Computed values

* ordered Mg$_{0.5}$Zn$_{0.5}$Se$_{0.75}$Te$_{0.25}$ [Cm, no. 8]: r²SCAN (remark: without LO-TO splitting) top zone-centre optical mode 278 cm⁻¹
* ordered ScSi$_{0.5}$Ge$_{0.5}$Se$_3$ [R3, no. 146], -4.5% (0001) biaxial strain, out-of-plane dimension fixed: rVV10 (remark: without LO-TO splitting) top zone-centre optical mode 441 cm⁻¹